An In atom (bonded to 5 O and 1 H; to 6 O without the defect; 1.90 Å from the defect) at an O vacancy holding two H (charge 0; as two H on metals; the missing O was bonded to 2 In, 1 Ga and 1 Zn; nearest metals Ga at 2.0 Å, In at 2.4 Å, Zn at 2.4 Å, In at 2.5 Å and In at 3.2 Å) in amorphous phase of In-Ga-Zn-O with 4:1:1 cation stoichiometry was studied in LAK on r2SCAN geometries (remark: such values missed their lab check, which had only other elements; a learned potential made the glass), where its C_Q (e²qQ/h) of ¹¹⁵In equals 173 MHz. Within HSE06 on r2SCAN geometries, an In atom (with a share of the trapped electrons; neighbours O at 2.14, 2.23, 2.24, 2.38 and 2.63 Å; nearest metal In at 2.80 Å; 5.23 Å from the defect) at an O vacancy holding one H (charge -1; as H on metal; the missing O was bonded to 2 In and 2 Ga; nearest metals Ga at 1.8 Å, Ga at 2.3 Å, In at 2.5 Å, Zn at 3.4 Å and In at 3.5 Å) in amorphous InGaZnO4 (cooled at 270 K/ps) (remark: such values missed their lab check, which had only other elements; a learned potential made the glass; the structure isn't a minimum in HSE06; it may ionize in a larger cell; metals trap two of the electrons, and in HSE06 such forms are almost never as stable as charge +1; includes a lasting rearrangement of the glass) is found to have a C_Q (e²qQ/h) of ¹¹⁵In of -333 MHz and an electric-field-gradient (EFG) asymmetry η of 0.75. Within HSE06 on r2SCAN geometries, an In atom (bonded to 6 O; 3.24 Å from the defect) at interstitial H (charge -1; as H on metal; nearest metals Ga at 1.6 Å, Ga at 2.0 Å, Ga at 2.8 Å, In at 3.2 Å and In at 3.2 Å) in non-crystalline In-Ga oxide of metal composition In:Ga = 1:1 (remark: such values missed their lab check, which had only other elements; a learned potential made the glass; usually not the lowest form at this charge) is found to have a C_Q (e²qQ/h) of ¹¹⁵In of -257 MHz. Within LAK on r2SCAN geometries, an In atom (bonded to 4 O at 2.01 to 2.06 Å) in amorphous In2O3 (defect-free, quenched sample 4) (remark: such values missed their lab check, which had only other elements; a learned potential made the glass) is found to have a C_Q (e²qQ/h) of ¹¹⁵In of 101 MHz. An In atom (bonded to 4 O; to 5 O without the defect; 3.12 Å from the defect) at an O vacancy holding two H (charge +2; as one H on metal and a hydroxyl; the missing O was bonded to 2 Ga and 1 Zn; nearest metals Ga at 1.9 Å, Ga at 2.0 Å, Zn at 2.9 Å, Ga at 3.3 Å and Ga at 3.3 Å) in amorphous phase of In-Ga-Zn-O with 1:3:2 cation stoichiometry was studied in HSE06 on r2SCAN geometries (remark: such values missed their lab check, which had only other elements; a learned potential made the glass), where its C_Q (e²qQ/h) of ¹¹⁵In equals 253 MHz. An In atom (bonded to 5 O and 1 H; to 6 O without the defect; 1.89 Å from the defect) at an O vacancy holding two H (charge +2; as one H on metal and a hydroxyl; the missing O was bonded to 1 In and 3 Zn; nearest metals Zn at 1.8 Å, In at 2.0 Å, Zn at 2.4 Å, Zn at 2.4 Å and In at 3.6 Å) in amorphous phase of In-Ga-Zn-O with 5:1:6 cation stoichiometry was studied in r2SCAN (remark: such values missed their lab check, which had only other elements; a learned potential made the glass; includes a lasting rearrangement of the glass), where its C_Q (e²qQ/h) of ¹¹⁵In equals 102 MHz and its electric-field-gradient (EFG) asymmetry η equals 0.47. Within LAK on r2SCAN geometries, an In atom (bonded to 4 O; to 5 O without the defect; 1.87 Å from the defect) at an O vacancy (charge 0; the missing O was bonded to 4 In; nearest metals In at 1.7 Å, In at 1.9 Å, In at 2.1 Å, In at 2.6 Å and Zn at 3.2 Å) in amorphous In-Ga-Zn oxide (In:Ga:Zn = 5:1:3) (remark: such values missed their lab check, which had only other elements; a learned potential made the glass; it may ionize in a larger cell) is found to have a C_Q (e²qQ/h) of ¹¹⁵In of 313 MHz. An In atom (bonded to 6 O; to 5 O without the defect; 2.71 Å from the defect) at interstitial H (charge +1; as a hydroxyl; nearest metals In at 2.6 Å, In at 2.6 Å, In at 2.7 Å, In at 3.1 Å and In at 3.3 Å) in amorphous phase of In-Ga-Zn-O with 3:1:2 cation stoichiometry was studied in HSE06 on r2SCAN geometries (remark: such values missed their lab check, which had only other elements; a learned potential made the glass), where its C_Q (e²qQ/h) of ¹¹⁵In equals 153 MHz. Within r2SCAN, an In atom (bonded to 5 O; to 6 O without the defect; 3.75 Å from the defect) at an O vacancy holding two H (charge +2; as one H on metal and a hydroxyl; the missing O was bonded to 3 In and 1 Ga; nearest metals Ga at 1.7 Å, In at 2.3 Å, In at 2.6 Å, In at 2.9 Å and In at 3.3 Å) in amorphous phase of In-Ga-Zn-O with 3:1:1 cation stoichiometry (remark: such values missed their lab check, which had only other elements; a learned potential made the glass) is found to have a C_Q (e²qQ/h) of ¹¹⁵In of 216 MHz and an electric-field-gradient (EFG) asymmetry η of 0.88. An In atom (bonded to 6 O; 2.26 Å from the defect) at an O vacancy holding one H (charge +1; as H on metal; the missing O was bonded to 3 In and 1 Zn; nearest metals Zn at 2.2 Å, In at 2.2 Å, In at 2.3 Å, In at 2.3 Å and Zn at 3.4 Å) in non-crystalline In-Zn oxide of metal composition In:Zn = 2:1 was studied in r2SCAN (remark: such values missed their lab check, which had only other elements; a learned potential made the glass), where its C_Q (e²qQ/h) of ¹¹⁵In equals 259 MHz and its electric-field-gradient (EFG) asymmetry η equals 0.76. Within r2SCAN, an In atom (bonded to 5 O; 2.79 Å from the defect) at an O vacancy holding one H (charge +1; as H on metal; the missing O was bonded to 3 In; nearest metals In at 1.9 Å, In at 2.2 Å, In at 2.8 Å, In at 3.3 Å and In at 3.6 Å) in amorphous In-Ga-Zn oxide (In:Ga:Zn = 10:1:1) (remark: such values missed their lab check, which had only other elements; a learned potential made the glass) is found to have a C_Q (e²qQ/h) of ¹¹⁵In of 313 MHz and an electric-field-gradient (EFG) asymmetry η of 0.47. Within HSE06 on r2SCAN geometries, an In atom (neighbours O at 2.03, 2.15, 2.23 and 2.23 Å; H at 1.79 Å; nearest metal Zn at 2.87 Å; 1.79 Å from the defect) at an O vacancy holding one H (charge -1; as H on metal; the missing O was bonded to 4 In; nearest metals In at 1.9 Å, In at 2.2 Å, In at 2.3 Å, In at 2.7 Å and Zn at 2.9 Å) in non-crystalline In-Zn oxide of metal composition In:Zn = 1:2 (remark: such values missed their lab check, which had only other elements; a learned potential made the glass; it may ionize in a larger cell; metals trap two of the electrons, and in HSE06 such forms are almost never as stable as charge +1) is found to have a C_Q (e²qQ/h) of ¹¹⁵In of -339 MHz and an electric-field-gradient (EFG) asymmetry η of 0.73. Within LAK on r2SCAN geometries, an In atom (neighbours O at 2.10, 2.13, 2.18, 2.34 and 2.46 Å; H at 1.92 Å; nearest metal In at 3.07 Å; 1.92 Å from the defect) at an O vacancy holding two H (charge +2; as one H on metal and a hydroxyl; the missing O was bonded to 2 In and 2 Zn; nearest metals In at 2.2 Å, In at 2.6 Å, Zn at 2.7 Å, Zn at 3.0 Å and In at 3.8 Å) in amorphous In-Ga-Zn oxide (In:Ga:Zn = 2:1:2) (remark: such values missed their lab check, which had only other elements; a learned potential made the glass; the structure isn't a minimum in HSE06) is found to have a C_Q (e²qQ/h) of ¹¹⁵In of -214 MHz and an electric-field-gradient (EFG) asymmetry η of 0.53. Within HSE06 on r2SCAN geometries, an In atom (bonded to 6 O; 3.97 Å from the defect) at an O vacancy holding one H (charge -1; as H on metal; the missing O was bonded to 2 In, 1 Ga and 1 Zn; nearest metals In at 1.5 Å, In at 1.8 Å, In at 2.6 Å, In at 2.8 Å and Ga at 3.4 Å) in amorphous In-Ga-Zn oxide (In:Ga:Zn = 2:3:1) (remark: such values missed their lab check, which had only other elements; a learned potential made the glass; metals trap two of the electrons, and in HSE06 such forms are almost never as stable as charge +1) is found to have a C_Q (e²qQ/h) of ¹¹⁵In of 246 MHz. Within HSE06 on r2SCAN geometries, an In atom (with a share of the trapped electrons; neighbours O at 2.12, 2.15, 2.18 and 2.62 Å; nearest metal In at 2.72 Å; 2.85 Å from the defect) at interstitial H (charge -1; as a hydroxyl; nearest metals Ga at 2.4 Å, In at 2.5 Å, In at 2.8 Å, Ga at 2.9 Å and Ga at 3.0 Å) in non-crystalline In-Ga oxide of metal composition In:Ga = 1:2 (remark: such values missed their lab check, which had only other elements; a learned potential made the glass; it may ionize in a larger cell; metals trap two of the electrons, and in HSE06 such forms are almost never as stable as charge +1) is found to have a C_Q (e²qQ/h) of ¹¹⁵In of -296 MHz and an electric-field-gradient (EFG) asymmetry η of 0.41. An In atom (bonded to 5 O; 2.56 Å from the defect) at an O vacancy (charge +2; the missing O was bonded to 4 In; nearest metals In at 2.1 Å, In at 2.3 Å, In at 2.3 Å, In at 2.6 Å and Zn at 3.0 Å) in amorphous In-Zn oxide (In:Zn = 1:1) was studied in HSE06 on r2SCAN geometries (remark: such values missed their lab check, which had only other elements; a learned potential made the glass), where its C_Q (e²qQ/h) of ¹¹⁵In equals 311 MHz. An In atom (bonded to 6 O; 3.40 Å from the defect) at interstitial H (charge -1; as a hydroxyl; nearest metals In at 2.5 Å, In at 2.6 Å, In at 2.6 Å, In at 2.7 Å and In at 3.0 Å) in non-crystalline In-Zn oxide of metal composition In:Zn = 5:1 was studied in r2SCAN (remark: such values missed their lab check, which had only other elements; a learned potential made the glass; it may ionize in a larger cell; metals trap two of the electrons, and in HSE06 such forms are almost never as stable as charge +1; includes a lasting rearrangement of the glass), where its C_Q (e²qQ/h) of ¹¹⁵In equals 222 MHz and its electric-field-gradient (EFG) asymmetry η equals 0.46. An In atom (bonded to 5 O at 2.09 to 2.27 Å) in amorphous In-Ga oxide (In:Ga = 2:1) (defect-free, quenched sample 1) was studied in r2SCAN (remark: such values missed their lab check, which had only other elements; a learned potential made the glass), where its C_Q (e²qQ/h) of ¹¹⁵In equals 241 MHz and its electric-field-gradient (EFG) asymmetry η equals 0.66. Within HSE06 on r2SCAN geometries, an In atom (bonded to 6 O at 2.05 to 2.51 Å) in amorphous phase of In-Ga-Zn-O with 4:2:3 cation stoichiometry (quenched structure 2, no defects) (remark: such values missed their lab check, which had only other elements; a learned potential made the glass) is found to have a C_Q (e²qQ/h) of ¹¹⁵In of 339 MHz.